| Crystal | Symmetry | System | Functional | Result |
|---|---|---|---|---|
| tetragonal ordered Sc₀.₅In₀.₅N | P4̄m2, #115 | O_N, site fraction 1/16 | r2SCAN meta-GGA | calculated widest gap in the density of states around E_F 1.481 eV; calculated E_LUMO − E_HOMO 0.000 eV |
| orthorhombic Ir₂MgRhY₃Zn₂ | Amm2, #38 | (010) face, 6.2-Å-thick slab | DFT (PBEsol) | specific surface energy 1.64 J m-2 |
| H4MnPO5F | P-1 | neutral H vacancy (site 4 of 4), 24-atom cell | r2SCAN meta-GGA | net spin magnetization integrated over the cell 9 Bohr magnetons; maximum local spin moment 4.398 Bohr magnetons |
| orthorhombic GaNiY | Pnma, #62 | (010) face, 8.5-Å-thick slab | r2SCAN meta-GGA | specific surface energy 1.47 J m-2 |
| tetragonal Pt₈Ru | I4/mmm, #139 | - | DFT (PBEsol) | mean atomic volume 14.8 Å3/atom |
| Fe5Ir | P4/mmm | - | r2SCAN meta-GGA | mean atomic volume 12.4 Å3/atom |
| triclinic Ag₃CuGe₂S₆ | P1, #1 | - | DFT (PBEsol) | calculated band gap 0.17 eV |
| tetragonal Al₂As₄MgSn | I4̄2m, #121 | - | HSE06 hybrid DFT | bulk modulus B_0 65 GPa |